Computed values

Within r2SCAN, Ba3CuAu3 [Imm2] is found to have a colour CIELAB (L*) of 75, a colour CIELAB (a*) of -5, a colour CIELAB (b*) of 8 and a colour CIELAB (C*) of 10. Within r2SCAN+rVV10, C18H11N3O2 [P1, No. 1] is found to have a computed band gap of 1.33 eV. BeKCsBr4 [P21/m, No. 11] was studied in r2SCAN+rVV10 shifted to the HSE06 gap, where its onset of direct absorption at 1 per μm equals 6.14 eV, its computed onset above band gap equals 0.23 eV, its onset of direct absorption at 10 per μm equals 6.84 eV, its direct absorption at 589 nm equals 0.00 per μm and its efficiency of an ideal solar cell 0.5 μm thick by direct absorption equals 0.0 %. Within r2SCAN, Ti2CO [R3m] is found to have a nearest neighbours (Ti–C) of 2.06 Å and a nearest neighbours (Ti–O) of 2.21 Å. Ir5PdAl6 [Cmmm] was studied in r2SCAN, where its width of hyperbolic range equals 0.00 eV and its mean interband ε2 from 800 to 2500 nm equals 35. Within r2SCAN+U shifted to the HSE06 gap, UPrO4 [R-3m, No. 166] (remark: 4f levels left out) is found to have an onset of direct absorption at 1 per μm of 3.01 eV, a computed onset above band gap of 0.21 eV, an onset of direct absorption at 10 per μm of 4.67 eV, a direct absorption at 589 nm of 0.00 per μm and an efficiency of an ideal solar cell 0.5 μm thick by direct absorption of 3.8 %. Within r2SCAN, CeCoSnH2 [P63/mmc] is found to have an energy of formation of -0.47 eV per atom. BiPd4Mg3 [R-3m, No. 166] was studied in r2SCAN, where its unscreened plasma energy of free electrons equals 5.00 eV, its least unscreened plasma energy over polarisations equals 4.43 eV, its lowest plasmon equals 11.37 eV, its plasmonic quality −ε1/ε2 at 633 nm equals 0.73, its sunlight absorbed by an opaque piece equals 35 % and its daylight through a 10 nm film equals 37 %. NbCoRbS3 [P21/m, No. 11] was studied in r2SCAN, where its states at the Fermi level equals 0.080 per eV per atom. Ca3BN3 [P63/m, No. 176] was studied in r2SCAN, where its electrons per atom (filled shells, B 2p) equals 1.3, its band centre from the valence band top (filled shells, B 2p) equals -3.44 eV, its electrons per atom (filled shells, N 2p) equals 4.6 and its band centre from the valence band top (filled shells, N 2p) equals -1.74 eV. WVMg2O6 [P21/c, No. 14] was studied in r2SCAN+U, where its electron density of states mass equals 3.4 m_e, its effective density of conduction states at 300 K equals 1.5e+20 per cm³, its distance to the next conduction band of its spin equals 0.31 eV, its hole mass equals 3.3 m_e, its hole density of states mass equals 7.1 m_e and its effective density of valence states at 300 K equals 4.7e+20 per cm³. SrPtGe2 [Cmcm] was studied in r2SCAN, where its mean Bader basin volume (Sr) equals 18.7 Å³, its mean Bader basin volume (Pt) equals 25.1 Å³ and its mean Bader basin volume (Ge) equals 21.6 Å³. Within r2SCAN+U shifted to the HSE06 gap, VNbF6 [Fm-3m, No. 225] is found to have a direct absorption at 589 nm of 0.00 per μm and an efficiency of an ideal solar cell 0.5 μm thick by direct absorption of 5.5 %. Ni2ZnO4 [Cm, No. 8] was studied in r2SCAN+U, where its mean Bader charge (Zn) equals 1.36 e, its mean Bader charge (Ni) equals 1.45 e and its mean Bader charge (O) equals -1.07 e. Sr7H12At2 [P-6] was studied in r2SCAN + spin-orbit coupling, where its valence spin splitting equals 70 meV and its conduction spin splitting equals 13 meV. Ba3ScRhO6 [R-3c] was studied in r2SCAN, where its electron density of states mass equals 9.0 m_e, its effective density of conduction states at 300 K equals 6.8e+20 per cm³, its distance to the next conduction band equals 0.00 eV, its hole mass equals 4.3 m_e, its hole density of states mass equals 7.5 m_e and its effective density of valence states at 300 K equals 5.1e+20 per cm³.